Calculated properties

## La2ScNiRh2Sn3 (Amm2)
r2SCAN meta-GGA results
per-atom electron population of the occupied Sn(5p) states: 2.8
occupied Sn 5p band center relative to the Fermi level: -2.77 eV

## KBiP4O12 (P21/c)
r2SCAN meta-GGA results
r2SCAN-calculated gap in the absence of spin-orbit effects: 5.66 eV

## monoclinic Pb₂TmSbO₆ (C2/c, no. 15)
r2SCAN shifted to the HSE06 gap results
long-wavelength limit of the optical refractive index n_∞: 2.23
ε_inf: 4.95
n at 589 nm: 2.30
Δn (long-wavelength limit): 0.006
Δn at 589 nm: 0.006
ν_d: 23

## monoclinic V₂WMo₂ (C2/m, no. 12)
r2SCAN meta-GGA results
R at λ = 450 nm: 58 %
R at λ = 550 nm: 58 %
R at λ = 633 nm: 60 %
R at λ = 650 nm: 60 %

## Pd4Pt4In (I4/mmm)
r2SCAN meta-GGA results
NN Pt–Pt separation: 2.77 Å
NN Pd–Pd separation: 2.78 Å
first-neighbor distance r(Pd–In): 2.79 Å

## triclinic C₁₄H₂₈CuN₂O₁₂S₂ (P1̄, no. 2)
r2SCAN+rVV10 results
G-modulus: 7.1 GPa
elastic modulus: 18.9 GPa
Poisson's coefficient ν: 0.33
density ρ: 1.69 g/cm³
bulk modulus −V(∂P/∂V): 17.6 GPa
Ranganathan–Ostoja-Starzewski anisotropy index: 2.5

## orthorhombic phosphorus trichloride (PCl₃) (Pnma, no. 62)
r2SCAN+rVV10 results
G-modulus: 4.7 GPa
elastic modulus: 11.9 GPa
Poisson's coefficient ν: 0.28
density ρ: 2.07 g/cm³
bulk modulus −V(∂P/∂V): 8.9 GPa
Ranganathan–Ostoja-Starzewski anisotropy index: 0.29

## monoclinic Zr₈Fe₂Zn (C2/m, no. 12)
r2SCAN meta-GGA results
net spin moment: 0.0 μ_B/atom

## rhombohedral Sr₂IrCu (R3m, no. 160)
r2SCAN+rVV10 results
interband part of Im ε(ω) at a photon energy of 3 eV: 8.5
interband part of Im ε(ω) at a photon energy of 5 eV: 2.9

## triclinic C₁₃H₁₂BrCl₂NO₅ (P1̄, no. 2)
r2SCAN+rVV10 shifted to the HSE06 gap results
direct absorption edge (α = 1 μm⁻¹): 3.87 eV
theoretical absorption onset energy minus bandgap: 0.07 eV
direct absorption edge (α = 10 μm⁻¹): 3.90 eV
direct optical absorption coefficient α at λ = 589 nm: 0.00 per μm
photovoltaic efficiency limit of a 0.5 μm film from direct optical transitions: 0.1 %

## monoclinic Sr₄AsPCl₂ (P2/m, no. 10)
r2SCAN+rVV10 results
energy above the convex hull: 19 meV per atom
atomisation energy per atom: 4.11 eV per atom
density ρ: 3.64 g/cm³

## hexagonal Pt₂Sn₃ (P6₃/mmc, no. 194)
r2SCAN meta-GGA results
ρλ along the worst axis: 28.3 ×10⁻¹⁶ Ω m²